{"compound": "rutile TiO2 with 1 Pb for Ti and 2 F for O in 16 formula units", "system": "lowest arrangement found, stress-free, space group C2, the ideal rutile cell's axes a ≤ b, single domain at 0 K and fixed strain", "method": "r²SCAN+rVV10 with PBEsol's Born charges and ε∞", "remark": "this method missed its lab check; the rutile cell can't hold a distortion that may lower it; the cell is polar, so this may be a frozen ferroelectric's response; undoped rutile TiO2 comes out much too soft", "lowest principal static permittivity": 77.2, "middle principal static permittivity": 197, "highest principal static permittivity": 247}
{"compound": "BaTiO3-based perovskite alloy with 4 Nd on the Ba sublattice and 4 Al on the Ti sublattice per 8 formula units", "system": "one quasi-random cell, stress-free, space group Cc, pseudocubic axes a ≤ b ≤ c, single domain at 0 K and fixed strain", "method": "LDA", "remark": "the same calculation in r2SCAN+rVV10 missed its lab check", "lowest principal static permittivity": 43.7, "middle principal static permittivity": 48.1, "highest principal static permittivity": 59.9}
{"compound": "rutile TiO2/SiO2 (101) superlattice", "system": "3 and 1 cation planes in turn, stress-free, space group P21/c, the ideal rutile cell's axes, single domain at 0 K and fixed strain", "method": "r²SCAN+rVV10 with PBEsol's Born charges and ε∞", "remark": "this method missed its lab check; undoped rutile TiO2 comes out much too soft", "lowest principal static permittivity": 81.5, "middle principal static permittivity": 94.0, "highest principal static permittivity": 137}
{"compound": "BaTiO3–BaSnO3 perovskite superlattice with (110) orientation", "system": "3 and 1 cation planes in turn, stress-free, space group Pmm2, pseudocubic axes a ≤ b, single domain at 0 K and fixed strain", "method": "r²SCAN+rVV10 with PBEsol's Born charges and ε∞", "remark": "this method missed its lab check; the cell is polar, so this may be a frozen ferroelectric's response", "lowest principal static permittivity": 21.2, "middle principal static permittivity": 66.0, "highest principal static permittivity": 185}
{"compound": "perovskite BaZrO3 with 1 Ga and 1 Nb both substituting for Zr per 8 formula units", "system": "lowest arrangement found, stress-free, space group C2/m, pseudocubic axes a ≤ b ≤ c, single domain at 0 K and fixed strain", "method": "PBEsol", "remark": "the same calculation in r2SCAN+rVV10 missed its lab check", "lowest principal static permittivity": 58.1, "middle principal static permittivity": 63.2, "highest principal static permittivity": 117}
{"compound": "perovskite-type SrTiO3 in which barium replaces 4 of the strontium atoms in 8 formula units", "system": "one quasi-random cell, (110) film at 0% biaxial strain, space group Cc, pseudocubic axes a ≤ b, single domain at 0 K and fixed strain", "method": "r²SCAN+rVV10 with PBEsol's Born charges and ε∞", "remark": "this method missed its lab check; functionals disagree over twofold along one direction; for one orientation of the dopants; the cell is polar, so this may be a frozen ferroelectric's response; omits the quantum motion that keeps real SrTiO3 non-polar", "lowest principal static permittivity": 58.7, "middle principal static permittivity": 127, "highest principal static permittivity": 129}
{"compound": "BaTiO3-based perovskite alloy with 1 Na on the Ba sublattice and 1 Nb on the Ti sublattice per 8 formula units", "system": "one quasi-random cell, stress-free, space group R3m, pseudocubic axes a ≤ b ≤ c, single domain at 0 K and fixed strain", "method": "r²SCAN+rVV10 with PBEsol's Born charges and ε∞", "remark": "this method missed its lab check; the cell is polar, so this may be a frozen ferroelectric's response", "lowest principal static permittivity": 50.8, "middle principal static permittivity": 87.6, "highest principal static permittivity": 87.6}
{"compound": "perovskite SrZrO3 with 1 Zn for Zr and 2 Ta for Zr in 8 formula units", "system": "lowest arrangement found, stress-free, space group P-1, pseudocubic axes a ≤ b ≤ c, single domain at 0 K and fixed strain", "method": "LDA", "remark": "the same calculation in r2SCAN+rVV10 missed its lab check", "lowest principal static permittivity": 32.1, "middle principal static permittivity": 34.5, "highest principal static permittivity": 45.6}
{"compound": "Ruddlesden-Popper Sr4Ti3O10 supercell (2 f.u.) containing 2 K on the Sr sublattice and 2 Ta on the Ti sublattice", "system": "lowest arrangement found, stress-free, space group C2, the ideal Ruddlesden-Popper cell's axes a ≤ b, single domain at 0 K and fixed strain", "method": "r²SCAN+rVV10 with PBEsol's Born charges and ε∞", "remark": "this method missed its lab check; the Ruddlesden-Popper cell can't hold tilts that may lower it; the cell is polar, so this may be a frozen ferroelectric's response", "lowest principal static permittivity": 19.8, "middle principal static permittivity": 114, "highest principal static permittivity": 115}
{"compound": "CaTiO3-based perovskite alloy with 1 Na on the Ca sublattice and 1 Nb on the Ti sublattice per 8 formula units", "system": "one quasi-random cell, stress-free, space group P1, pseudocubic axes a ≤ b ≤ c, single domain at 0 K and fixed strain", "method": "LDA", "remark": "the same calculation in r2SCAN+rVV10 missed its lab check; the perovskite cell's tilts and polarity may come from its cation order; the cell is polar, so this may be a frozen ferroelectric's response; r2SCAN+rVV10 overestimates undoped CaTiO3's permittivity", "lowest principal static permittivity": 99.9, "middle principal static permittivity": 150, "highest principal static permittivity": 236}
{"compound": "(110) rs-MgO/rs-ZnO SL", "system": "2 and 1 cation planes in turn, stress-free, space group Immm, pseudocubic axes a ≤ b, single domain at 0 K and fixed strain", "method": "PBEsol", "remark": "not checked against measurements; r2SCAN+rVV10 misses the rise in permittivity seen in real (Be,Mg)O films", "lowest principal static permittivity": 13.2, "middle principal static permittivity": 13.7, "highest principal static permittivity": 14.9}
{"compound": "anatase polymorph of TiO2 with substitution of 1 Ti by Bi and 1 O by F in every 16 formula units", "system": "lowest arrangement found, stress-free, space group P1, the ideal anatase cell's axes a ≤ b, single domain at 0 K and fixed strain", "method": "r²SCAN+rVV10 with PBEsol's Born charges and ε∞", "remark": "this method missed its lab check; functionals give different space groups; the cell is polar, so this may be a frozen ferroelectric's response", "lowest principal static permittivity": 28.5, "middle principal static permittivity": 49.1, "highest principal static permittivity": 64.6}
{"compound": "perovskite (SrZrO3)_8 cell with 1 Sr missing and W occupying 1 of the Zr positions", "system": "lowest arrangement found, stress-free, space group P1, pseudocubic axes a ≤ b ≤ c, single domain at 0 K and fixed strain", "method": "LDA", "remark": "the same calculation in r2SCAN+rVV10 missed its lab check; the cell is polar, so this may be a frozen ferroelectric's response", "lowest principal static permittivity": 30.4, "middle principal static permittivity": 39.0, "highest principal static permittivity": 44.0}
{"compound": "Ruddlesden-Popper phase Ba4Ti3O10", "system": "stress-free, space group Fmm2, the ideal Ruddlesden-Popper cell's axes a ≤ b, single domain at 0 K and fixed strain", "method": "PBEsol", "remark": "the same calculation in r2SCAN+rVV10 missed its lab check; functionals disagree over twofold along one direction; the cell is polar, so this may be a frozen ferroelectric's response", "lowest principal static permittivity": 39.1, "middle principal static permittivity": 45.8, "highest principal static permittivity": 71.7}
{"compound": "(La, P) co-doped anatase TiO2 (1 La_Ti + 1 P_Ti in 16 f.u.)", "system": "lowest arrangement found, stress-free, space group P1, the ideal anatase cell's axes a ≤ b, single domain at 0 K and fixed strain", "method": "r²SCAN+rVV10 with PBEsol's Born charges and ε∞", "remark": "this method missed its lab check; the cell is polar, so this may be a frozen ferroelectric's response", "lowest principal static permittivity": 25.3, "middle principal static permittivity": 40.3, "highest principal static permittivity": 51.4}
{"compound": "BaTiO3-based perovskite alloy with 1 La on the Ba sublattice and 1 Ga on the Ti sublattice per 8 formula units", "system": "one quasi-random cell, stress-free, space group R3m, pseudocubic axes a ≤ b ≤ c, single domain at 0 K and fixed strain", "method": "PBEsol", "remark": "the same calculation in r2SCAN+rVV10 missed its lab check; the cell is polar, so this may be a frozen ferroelectric's response", "lowest principal static permittivity": 53.2, "middle principal static permittivity": 98.2, "highest principal static permittivity": 98.2}
{"compound": "rutile cell of 16 TiO2 formula units in which 1 Be and 2 Sb occupy Ti sites", "system": "lowest arrangement found, stress-free, space group P1, the ideal rutile cell's axes a ≤ b, single domain at 0 K and fixed strain", "method": "LDA", "remark": "the same calculation in r2SCAN+rVV10 missed its lab check; the rutile cell is partly reconstructed; the rutile cell can't hold a distortion that may lower it; the cell is polar, so this may be a frozen ferroelectric's response; undoped rutile TiO2 comes out much too soft", "lowest principal static permittivity": 65.6, "middle principal static permittivity": 98.7, "highest principal static permittivity": 134}
{"compound": "perovskite SrZrO3 with 1 Al and 1 Ta both substituting for Zr per 8 formula units", "system": "lowest arrangement found, stress-free, space group P-1, pseudocubic axes a ≤ b ≤ c, single domain at 0 K and fixed strain", "method": "PBEsol", "remark": "the same calculation in r2SCAN+rVV10 missed its lab check", "lowest principal static permittivity": 33.8, "middle principal static permittivity": 36.5, "highest principal static permittivity": 80.1}
{"compound": "BaTiO3-based perovskite alloy with 2 Sr on the Ba sublattice and 2 Zr on the Ti sublattice per 8 formula units", "system": "one quasi-random cell, stress-free, space group Cm, pseudocubic axes a ≤ b ≤ c, single domain at 0 K and fixed strain", "method": "PBEsol", "remark": "the same calculation in r2SCAN+rVV10 missed its lab check; the cell is polar, so this may be a frozen ferroelectric's response", "lowest principal static permittivity": 30.2, "middle principal static permittivity": 60.6, "highest principal static permittivity": 60.7}
{"compound": "perovskite-type SrHfO3 in which tin replaces 2 of the hafnium atoms in 8 formula units", "system": "one quasi-random cell, stress-free, space group P21/m, pseudocubic axes a ≤ b ≤ c, single domain at 0 K and fixed strain", "method": "PBEsol", "remark": "the same calculation in r2SCAN+rVV10 missed its lab check", "lowest principal static permittivity": 22.9, "middle principal static permittivity": 26.3, "highest principal static permittivity": 27.2}